Calculated properties

formula  system  theory  remark  out-of-plane induced polarization at 1 MV/cm (softer sense) [μC/cm²]  out-of-plane energy storage density at 1 MV/cm (softer polarity) [J/cm³]
Y-substituted rutile TiO2 (8-f.u. supercell, 2 Y_Ti, 1 oxygen vacancy)  minimum-energy arrangement among those tried, (110) film, biaxial in-plane strain = -2%, P1, ideal rutile coordinate system with a ≤ b, monodomain, strain clamped, T = 0 K  DFT (LDA)  the same calculation in r2SCAN+rVV10 missed its lab check; for one orientation of the dopants; the cell is polar, so this may be a frozen ferroelectric's response; r2SCAN+rVV10 missed a lab check of how strain shifts anatase's soft mode; undoped rutile TiO2 comes out much too soft  1.29  0.65
Ba-substituted perovskite SrTiO3 (3 Ba on Sr sites per 4 formula units)  lowest arrangement found, (111) film at +2% biaxial strain, space group Pm, pseudocubic axes a ≤ b ≤ c, single domain at 0 K and fixed strain  DFT-PBEsol  the same calculation in r2SCAN+rVV10 missed its lab check; for one orientation of the dopants; the cell is polar, so this may be a frozen ferroelectric's response; r2SCAN+rVV10 missed a lab check of how strain shifts anatase's soft mode; omits the quantum motion that keeps real SrTiO3 non-polar  3.98  1.99
4-formula-unit SrTiO3 perovskite supercell with 1 La substituted for Sr and 1 Al for Ti  lowest arrangement found, (110) film clamped to the lattice of SrRuO3, space group P1, pseudocubic axes a ≤ b, single domain at 0 K and fixed strain  DFT (LDA)  the same calculation in r2SCAN+rVV10 missed its lab check; functionals disagree on how polar it is; for one orientation of the dopants; the cell is polar, so this may be a frozen ferroelectric's response; r2SCAN+rVV10 missed a lab check of how strain shifts anatase's soft mode; omits the quantum motion that keeps real SrTiO3 non-polar  11.32  4.68
rutile TiO2 with 2 Al for Ti and 1 O vacancy in 8 formula units  lowest arrangement found, (001) film at -2% biaxial strain, space group Cm, the ideal rutile cell's axes a ≤ b, single domain at 0 K and fixed strain  r2SCAN+rVV10 with PBEsol's Born charges and ε∞  this method missed its lab check; r2SCAN+rVV10 missed a lab check of how strain shifts anatase's soft mode; undoped rutile TiO2 comes out much too soft  5.63  2.81